Calculated properties

Calculations on a neutral vacant N site (Vac_N) in Ti2CN in No. 166 (28-atom supercell, elemental reference states) with DFT (PBE) yield a formation energy of 2.31 eV.
With SevenNet-l3i5+D3(BJ) (machine-learned potential), we obtain for ordered Mg0.5Cd0.5Cl2 in No. 12 a formation energy of -1.59 eV/atom.
With revPBE, we obtain for CuIr in No. 123 a resistivity times mean free path, ρλ (along c) of 6.082 10⁻¹⁶ Ω m².
With RPBE, we obtain for InAlO3 in R3c (remark: doubtful: it includes the strain energy of another functional's geometry) a formation energy of -1.99 eV/atom.